interstitial H near SiO2 on Si-strained Si0.5Ge0.5(001), 0.9 Å into the amorphous SiO2 from interface 2, bonded to 1 O at charge +1, bonded to 1 Si at charge -1
functional: r2SCAN
remark: one site in one model; its rebonding leaves an atom further out short of a bond; the same calculation in HSE06 missed its lab check
effective correlation energy U (negative for negative-U behavior), charge state 0: 0.30 eV

O interstitial in 2:1:2 (In:Ga:Zn) amorphous In-Ga-Zn oxide, at a site where it rests at charge 0 as a peroxide ion, with O bonded to Zn at 1.94 Å, Zn at 1.95 Å, and O bonded to Ga at 1.90 Å, Zn at 2.10 Å
functional: HISS
remark: a learned potential made the glass; not checked against measurements, and a related check on crystals missed; a single hole may be bound too weakly; one site in one model; includes a lasting rearrangement of the glass; a lower form of another sort isn't counted
effective electron correlation energy (U): -1.14 eV

In vacancy near the HfO2/InAs(001) interface with In termination, 0.2 Å into the InAs from interface 2, the lower cation-terminated (001) face of InAs against HfO2, at a site bonded to 2 As + 3 O
functional: TASK
remark: one site in one model; includes a wider rearrangement of the stack; the carrier is trapped on other atoms nearby; the defect moves or rebonds away from this site; not converged with the cell's size; the same calculation in HSE06 missed its lab check
effective correlation energy U (negative for negative-U behavior), charge state 0: -1.41 eV
effective correlation energy U (negative for negative-U behavior), charge state -1: 1.01 eV

interstitial H near the interface of SiO2 on relaxed Si0.25Ge0.75(001), 8.6 Å into the Si0.25Ge0.75 from interface 1, bonded to 1 Ge + 1 Si at charge +1, bonded to 1 Si at charge -1
functional: r2SCAN
remark: one site in one model; the same calculation in HSE06 missed its lab check
effective correlation energy U (negative for negative-U behavior), charge state 0: -0.37 eV

H at an interstitial site near the interface of nitrided SiO2 on 4H-SiC(11-20), 2.3 Å into the amorphous SiO2 from interface 1, bonded to 1 N at charge +1, bonded to 1 Si at charge -1
functional: TASK
remark: one site in one model; its depth differs with its charge; the same calculation in HSE06 missed its lab check
effective correlation energy U (negative for negative-U behavior), charge state 0: -2.73 eV

near-interface V_O in a Hf0.5Zr0.5O2/SiO2/Si(001) heterostructure, 1.0 Å into the amorphous SiO2 from interface 4, the lower (001) face of Si against SiO2, at a site bonded to 2 Si
functional: r2SCAN
remark: one site in one model; not converged with the cell's size; the same calculation in HSE06 missed its lab check
effective correlation energy U (negative for negative-U behavior), charge state +1: -1.75 eV

Si vacancy near the Si3N4/Si(111) interface, 3.7 Å into the Si from interface 1, at a site bonded to 4 Si
functional: r2SCAN
remark: one site in one model; the defect moves or rebonds away from this site; the same calculation in HSE06 missed its lab check
effective correlation energy U (negative for negative-U behavior), charge state +1: -0.73 eV
effective correlation energy U (negative for negative-U behavior), charge state 0: 1.55 eV
effective correlation energy U (negative for negative-U behavior), charge state -1: 0.51 eV

In vacancy near the interface of Al2O3 on cation-terminated In0.5Ga0.5As(001), 0.3 Å into the In0.5Ga0.5As from interface 2, the lower cation-terminated (001) face of In0.5Ga0.5As against Al2O3, at a site bonded to 2 As + 3 O
functional: TASK
remark: one site in one model; includes a wider rearrangement of the stack; not converged with the cell's size; the same calculation in HSE06 missed its lab check
effective correlation energy U (negative for negative-U behavior), charge state -1: 1.60 eV
effective correlation energy U (negative for negative-U behavior), charge state -2: -0.51 eV

As vacancy near the Al2O3/Ga-terminated GaAs(001) interface, 7.6 Å into the GaAs from interface 1, the upper cation-terminated (001) face of GaAs against Al2O3, at a site bonded to 4 Ga
functional: r2SCAN
remark: one site in one model; the defect moves or rebonds away from this site; not converged with the cell's size; the same calculation in HSE06 missed its lab check
effective correlation energy U (negative for negative-U behavior), charge state -1: 0.45 eV
effective correlation energy U (negative for negative-U behavior), charge state -2: -0.33 eV

an N vacancy near the interface of SiO2 on GaN(1-100), 1.8 Å into the GaN from interface 2, at a site bonded to 4 Ga
functional: r2SCAN
remark: one site in one model; the defect moves or rebonds away from this site; its rebonding leaves an atom further out short of a bond; not converged with the cell's size; a charge may be bound only by the small cell; the same calculation in HSE06 missed its lab check
effective correlation energy U (negative for negative-U behavior), charge state +2: -1.22 eV

Ga_Si defect near the interface of Si3N4 with the polar faces of Al0.25Ga0.75N, 5.6 Å into the amorphous Si3N4 from interface 1, the metal face, (0001), of Al0.25Ga0.75N against Si3N4, at a site bonded to 4 N
functional: TASK
remark: one site in one model; includes a wider rearrangement of the stack; involves a charge at which the stack's own anions bond to each other; the same calculation in HSE06 missed its lab check
effective correlation energy U (negative for negative-U behavior), charge state 0: 0.18 eV

C interstitial near the Al2O3/4H-SiC(0001) interface, 0.6 Å into the amorphous Al2O3 from interface 2, the C face, (000-1), of 4H-SiC against Al2O3, bonded to 1 C + 1 O at charge +2, bonded to 1 Al + 1 C + 1 O at charge -4
functional: HISS
remark: one site in one model; includes a wider rearrangement of the stack; not converged with the cell's size; the same calculation in HSE06 missed its lab check
effective correlation energy U (negative for negative-U behavior), charge state -1: -1.60 eV
effective correlation energy U (negative for negative-U behavior), charge state -2: 0.69 eV
effective correlation energy U (negative for negative-U behavior), charge state -3: -0.43 eV

interstitial H near the interface of Al2O3 on In-terminated InP(001), 0.7 Å into the amorphous Al2O3 from interface 2, the lower cation-terminated (001) face of InP against Al2O3, bonded to 1 O at charge +1, bonded to 1 In at charge -1
functional: HISS
remark: one site in one model; includes a wider rearrangement of the stack; the H stays a proton, with its electrons on the stack's own atoms; its depth differs with its charge; the same calculation in HSE06 missed its lab check
effective correlation energy U (negative for negative-U behavior), charge state 0: -1.70 eV

interstitial oxygen near the interface between amorphous ZrO2 and the underlying amorphous Al2O3, 1.2 Å into the amorphous Al2O3 from interface 2, bonded to 1 Al + 1 O + 1 Zr at charge 0, bonded to 2 Al + 1 Zr at charge -2
functional: HSE06
remark: one site in one model; the defect moves or rebonds away from this site; not converged with the cell's size; its depth differs with its charge; this method missed its lab check
effective correlation energy U (negative for negative-U behavior), charge state -1: -0.88 eV

an As vacancy near the interface of pseudomorphic In0.5Al0.5As on In0.5Ga0.5As(001), 2.2 Å into the In0.5Al0.5As from interface 1, at a site bonded to 2 Al + 2 In
functional: HSE06
remark: one site in one model; this method missed its lab check
effective correlation energy U (negative for negative-U behavior), charge state +2: -0.56 eV
effective correlation energy U (negative for negative-U behavior), charge state +1: 1.43 eV
effective correlation energy U (negative for negative-U behavior), charge state 0: -0.17 eV

interstitial oxygen near the interface between amorphous HfO2 and the underlying amorphous Al2O3, 3.2 Å into the amorphous HfO2 from interface 2, bonded to 1 Al + 1 Hf + 1 O at charge +2, bonded to 1 Al + 2 Hf at charge -2
functional: HSE06
remark: one site in one model; its depth differs with its charge; this method missed its lab check
effective correlation energy U (negative for negative-U behavior), charge state -1: -1.06 eV

molecular O2 interstitial defect in amorphous InGaO (In/Ga = 1/5), at a site beside a void where it rests at charge 0 as a triplet O2 molecule, with O bonded to no metal, and O bonded to no metal
functional: HISS
remark: a learned potential made the glass; not checked against measurements, and a related check on crystals missed; one site in one model
effective electron correlation energy (U): 0.68 eV

substitutional Zn on an Si site near the amorphous SiO2/amorphous InGaZnO4 interface, 0.5 Å into the amorphous SiO2 from interface 2, at a site bonded to 4 O
functional: TASK
remark: one site in one model; includes a wider rearrangement of the stack; involves a charge at which the stack's own anions bond to each other; not converged with the cell's size; the same calculation in HSE06 missed its lab check
effective correlation energy U (negative for negative-U behavior), charge state -1: 0.68 eV

interstitial Cu near the interface of amorphous Al2O3 on amorphous InGaZnO4, 1.2 Å into the amorphous InGaZnO4 from interface 1, bonded to 4 O at charge +3, bonded to 3 O at charge +1
functional: r2SCAN
remark: one site in one model; not converged with the cell's size
effective correlation energy U (negative for negative-U behavior), charge state +2: 1.38 eV

interstitial H near the Si(001)/HfO2 interface, 0.7 Å into the amorphous HfO2 from interface 1, the upper (001) face of Si against HfO2, bonded to 1 O at charge +1, bonded to 1 Hf + 1 Si at charge -1
functional: HSE06
remark: one site in one model; its rebonding leaves an atom further out short of a bond; its depth differs with its charge; this method missed its lab check
effective correlation energy U (negative for negative-U behavior), charge state 0: -2.60 eV

near-interface oxygen vacancy in a-Y2O3/a-SiO2, 1.3 Å into the amorphous SiO2 from interface 1, at a site bonded to 2 Si + 1 Y
functional: HSE06
remark: one site in one model; includes a wider rearrangement of the stack; not converged with the cell's size; this method missed its lab check
effective correlation energy U (negative for negative-U behavior), charge state +1: -1.04 eV

near-interface V_O in the nitrided-SiO2-on-Si(001) system, 2.7 Å into the amorphous SiO2 from interface 1, at a site bonded to 2 Si
functional: HSE06
remark: one site in one model; this method missed its lab check
effective correlation energy U (negative for negative-U behavior), charge state +1: -0.38 eV

interstitial H near the interface of amorphous Al2O3 on ZnO(11-20), 1.9 Å into the amorphous Al2O3 from interface 1, bonded to 1 O at charge +1, bonded to 1 Al at charge -1
functional: HISS
remark: one site in one model; the same calculation in HSE06 missed its lab check
effective correlation energy U (negative for negative-U behavior), charge state 0: -3.89 eV

O vacancy near the interface of SiO2 on polar Al0.25Ga0.75N surfaces, 1.8 Å into the amorphous SiO2 from interface 2, the N face, (000-1), of Al0.25Ga0.75N against SiO2, at a site bonded to 1 Ga + 1 Si
functional: HISS
remark: one site in one model; the defect moves or rebonds away from this site; not converged with the cell's size; the same calculation in HSE06 missed its lab check
effective correlation energy U (negative for negative-U behavior), charge state +1: -1.84 eV